compound & case & method & remark & bond-averaged Br-Al ICOHP for added Br atoms with Al coordination number 1 [eV] & mean ICOBI per Br–Al bond, added Br with 1 Al neighbours \\
\hline
AlN(10-10), with one NH2 on each top Al and one H on each top N, after replacing 2.2 NH2 per nm² by Br & 0.93 nm² cell & r2SCAN+rVV10 & from a provisional projection & -6.08 & 0.78 \\